{"formula": "single Nb atom on freestanding 1H-WSe₂ monolayer with two adjacent Se vacancies in the top Se layer", "case": "transition state for permeation through the layer", "xc": "r2SCAN+rVV10", "remark": "the spin state depends on the k-mesh; the top is a crossing of two electronic states", "Hirshfeld-partitioned spin magnetization on Nb [μ_B]": 0.76, "total magnetic moment [μ_B]": 1}
{"formula": "one Nb atom on free-standing single-layer 1H-MoS₂ with a lone substitutional Re on one Mo position", "case": "at its energetically most favourable site", "xc": "r2SCAN+rVV10", "remark": "a lower state that displaces an atom of the sheet isn't counted", "Hirshfeld-partitioned spin magnetization on Nb [μ_B]": 0.00, "total magnetic moment [μ_B]": 0.0}